DFT results

DFT-HSE06 predicts that zirconium incorporated on the zinc sublattice (ZrZn) in ZnMgO<sub>2</sub> (Pmc2<sub>1</sub>, #26) (alloy with ordered site occupancies) (remark: this charge state isn't settled) has a Zr–O nearest-neighbour bond length for charge +2 of 1.97 angstrom and a magnitude of the Zr displacement from its lattice site for defect charge +2 of 0.11 angstrom.